monoclinic BT2 (C2) by DFT (r2SCAN) => hydrogenic donor binding energy 28.4 meV, orbit radius of a donor electron in the hydrogenic model 7.5 Å, static dielectric constant for point-charge screening 32.3